TaAlBa2O6 (Fm-3m) by TPSS => conduction-band effective mass 0.82 m_0
double perovskite AgRb2SbCl6, (111) in-plane biaxial strain of +2.4% by r²SCAN => conduction-band effective mass 0.37 m_0
GaScSi2O7 (C2) by PBEsol => conduction-band effective mass 0.62 m_0
ordered Sc0.25Ga0.25Al0.5N (Pm), (001) in-plane biaxial strain of -1.6% by mBJ => conduction-band effective mass 0.38 m_0
YScB4N6 (Cm) by PBEsol => conduction-band effective mass 1.34 m_0
ordered W0.5Mo0.5S0.75Se1.25 (Pm), (001) in-plane biaxial strain of +1.2% by GFN1-xTB (tight binding) => conduction-band effective mass 0.84 m_0
GeSi2N4 (P21/m), -1% uniaxial strain parallel to [010] by GFN1-xTB (tight binding) => conduction-band effective mass 0.98 m_0
Ta2PbO6 (Pnma) by PBEsol => conduction-band effective mass 1.08 m_0
ordered CuIn0.5Ga0.5O2 (C2/m), -1% uniaxial strain parallel to [001] by PBEsol => conduction-band effective mass 0.46 m_0
ordered Ga0.75Al0.25P (Amm2) by PBE => conduction-band effective mass 0.26 m_0
CdMgTe2 (P3m1), -0.8% biaxial strain in the (0001) plane by PBEsol => conduction-band effective mass 0.11 m_0
ordered Al1.5Ga0.5S3 (R3) by LDA => conduction-band effective mass 0.67 m_0
TaScO4 (Cmmm) by PBEsol (remark: doubtful) => conduction-band effective mass 0.83 m_0
ordered GeSe0.375Te0.625 (Cm) by rev-vdW-DF2 (remark: doubtful: the gap is so narrow that the bands may be inverted) => conduction-band effective mass 0.49 m_0
HfSc2SrO6 (Imm2) by optB88-vdW => conduction-band effective mass 1.41 m_0
Li2HfWO6 (R3), -1.5% uniaxial strain along [0001] by PBE (remark: doubtful) => conduction-band effective mass 1.24 m_0
InGa2Al2As5 (Cm), +2% uniaxial strain along [010], other dimensions held by PBE => conduction-band effective mass 0.03 m_0
Li2MnCl4 (Fmmm), +3% biaxial strain in the (001) plane, other dimensions held by PBEsol (remark: doubtful) => conduction-band effective mass 8.62 m_0
ordered Ge0.5Si0.5O2 (Cc), (001) in-plane biaxial strain of +0.8% by PBE => conduction-band effective mass 0.57 m_0
YIn3Sc2N6 (Cm) by r²SCAN (remark: doubtful) => conduction-band effective mass 0.22 m_0
ferroelectric NbLiO3, (10-10) biaxial strain, ε_∥ = +2.4%, ε_⊥ = 0 by PBEsol => conduction-band effective mass 1.24 m_0
ordered AlP0.75As0.25 (Cm) by r²SCAN (remark: doubtful) => conduction-band effective mass 0.32 m_0
In2GeSiO7 (Cm) by PBEsol => conduction-band effective mass 0.29 m_0
SnTiBa2O6 (P4/mmm), +1.2% uniaxial strain parallel to [001] by PBE => conduction-band effective mass 0.39 m_0